Computed values

monoclinic TaBiBa2O6, chromium incorporated on the bismuth sublattice (Cr_Bi), 1 in 4 / PBEsol / substitutional energy -1.25 eV
CsRbK2Pt2Te4 (C2) / PET-OMat-S (machine-learned potential) / polycrystalline transverse sound velocity 1.191 km s⁻¹ / Debye temperature from elastic constants 120.3 K
Cu3Ag7 (#38) / EAM (force field) / Voigt–Reuss–Hill shear modulus 36.85 GPa / Hill-averaged Young's modulus 100.4 GPa / Poisson's ratio (Voigt–Reuss–Hill average) 0.362 / longitudinal sound velocity vl (polycrystalline) 4.104 km s⁻¹ / polycrystalline transverse sound velocity 1.908 km s⁻¹ / Debye temperature from elastic constants 256.5 K
ordered Mg0.875Zn0.125O (#123), calcium incorporated on the magnesium sublattice (Ca_Mg) (site 4 of 4), 1 in 28 / HSE06 / theoretical largest Eg near the Fermi energy 4.893 eV / theoretical HOMO-LUMO energy gap ΔEHL 4.893 eV
TiHf2Se2Te4 (#12), 2D slab, 2 layers / r2SCAN / workfunction 5.02 eV
ZnCuAgGeTe4 (#82), cadmium incorporated on the zinc sublattice (Cd_Zn), 1 in 5 / AM05 (remark: doubtful: it includes the strain energy of another functional's geometry) / substitutional energy -0.05 eV
Au2Y2Si3 (#11), neutral vacancy on the silicon sublattice (V_Si) (3-fold site), 28-atom cell / PBEsol / N(E) within ~0.4 eV of EF 0.321 states/eV per atom
VTa2O6 (#162), (11-20) surface plane, 7.7 Å film / PBEsol+SOC / net magnetic moment μ 0.26 Bohr magnetons per atom